Calculated properties

With GFN1-xTB (tight binding), we obtain for SnSi₇ (space group P-43m) (in the unit cell of GeSi₇) a G_H of 38.34 GPa, an isotropic Young's modulus in the Voigt–Reuss–Hill (VRH) scheme of 102.0 GPa, an elastic stiffness c11 of 138.3 GPa, an elastic stiffness c12 of 80.54 GPa and an elastic stiffness c44 of 46.35 GPa. With PET-OMat-S (machine-learned potential), we obtain for Mo₃W (space group P4/mmm) a G_H of 121.4 GPa, an isotropic Young's modulus in the Voigt–Reuss–Hill (VRH) scheme of 315.1 GPa, an elastic stiffness c11 of 415.8 GPa, an elastic stiffness c12 of 200.9 GPa, an elastic stiffness c13 of 161.6 GPa and an elastic stiffness c33 of 454.7 GPa.